Calculated properties

According to r²SCAN ΔSCF on HSE06 geometries, an N atom (bonded to 4 Si at 1.75 to 1.99 Å; 2.8 Å from the defect's centre; 4.2 Å into the amorphous Si3N4 from the interface at the N face (000-1) of Al0.25Ga0.75N) at interstitial H (charge +1; 4.7 Å into the amorphous Si3N4 from the interface at the N face (000-1) of Al0.25Ga0.75N) in a stack of Si3N4 on the polar faces of Al0.25Ga0.75N (remark: atoms' shifts narrowly missed their lab check; one small model of the interface; includes this model's interface dipole) has a N 1s CLS vs. the mean BE in the defect-free Al0.25Ga0.75N interior of 1.95 eV.